Computed values

rev-vdW-DF2 run on the reaction HF* → F* + H* on Ru(0001) precovered with 11.8 F per nm², 1.02 nm² cell (remark: this method missed its lab check on clean surfaces' barriers; it binds differently on the clean surface) finished: energy of the transition state less that on the clean surface, both relative to the gas = 0.93 eV
RPBE//rev-vdW-DF2 run on the reaction Rh(acac)(cod)* + O* → Rh(cyclo[CH2CH2CHCHCH2CHCHCH])(acac)* + OH* on Rh(111) precovered with 7.6 O per nm², 1.57 nm² cell, acac: acetylacetonate, cod: 1,5-cyclooctadiene (remark: the layer has a lower arrangement that the search missed; the layer rearranges into a higher form than its reference, and a lower one may exist; the search may have missed a lower arrangement of the layer; the clean surface's cell may differ in width; it binds differently on the clean surface) finished: energy of the transition state less that on the clean surface, both relative to the gas = 1.68 eV
r²SCAN+rVV10//rev-vdW-DF2 run on surface reaction SiH3CH3_ad → SiH2CH3_ad + H_ad on Si-terminated TaSi2(10-12) in the presence of 15.7 coadsorbed F per nm², slab cell with a surface area of 1.53 nm² (remark: the same calculation in rev-vdW-DF2 missed its lab check on clean surfaces' barriers; the layer has a lower arrangement that the search missed; the surface itself rearranges; counts from the reactant's rearranged layer; the search may have missed a lower arrangement of the layer; may include a further rebuilding of the surface; it binds differently on the clean surface) finished: energy of the transition state less that on the clean surface, both relative to the gas = 0.82 eV
optB88-vdW//rev-vdW-DF2 run on reaction Ir(C2H4)2(acac)* → Ir(C2H4)2* + acac* on Ir(211) precovered with 2.2 Si per nm², 1.82 nm² cell, acac: acetylacetonate (remark: the same calculation in rev-vdW-DF2 missed its lab check on clean surfaces' barriers; the clean surface's value is doubtful; it binds differently on the clean surface) finished: energy of the transition state less that on the clean surface, both relative to the gas = 0.14 eV
rev-vdW-DF2 run on the reaction Si3H8* → SiH3SiHSiH3* + H* on Si-terminated IrSi(011) (axes b < a < c) precovered with 5.1 F per nm², 1.57 nm² cell (remark: this method missed its lab check on clean surfaces' barriers; the saddle is mainly another motion than the bond's breaking; the clean surface's value is doubtful) finished: energy of the transition state less that on the clean surface, both relative to the gas = -0.27 eV
rev-vdW-DF2 run on elementary step SiH3N(CH3)2* → SiH2N(CH3)2* + H* on tetragonal MoSi2(112) (Si termination) with (CH3)3CN pre-adsorbed at 2.4 per nm², slab cell with a surface area of 1.65 nm² (remark: this method missed its lab check on clean surfaces' barriers; it binds differently on the clean surface; the clean surface's cell may differ in width) finished: energy of the transition state less that on the clean surface, both relative to the gas = 1.71 eV
RPBE//rev-vdW-DF2 run on reaction Sc(MeCp)3* → Sc(MeCp)2* + (MeCp)* on Al/Sc-terminated Al3Sc(111) precovered with 3.4 C2H5 per nm², slab cell with a surface area of 2.03 nm² (remark: the barrier may be too high, as the path starts above the reactants' lowest state; only an estimate, as no saddle converged; the clean surface's value is doubtful) finished: energy of the transition state less that on the clean surface, both relative to the gas = 2.28 eV
rev-vdW-DF2 run on reaction AlCl3* → AlCl2* + Cl* on Al-terminated θ-CuAl2(001) precovered with 2.2 dmap per nm², 1.83 nm² cell, dmap: 1-dimethylamino-2-propoxide (remark: this method missed its lab check on clean surfaces' barriers; the layer rearranges into a higher form than its reference, and a lower one may exist; the clean surface's cell may differ in width) finished: energy of the transition state less that on the clean surface, both relative to the gas = 0.10 eV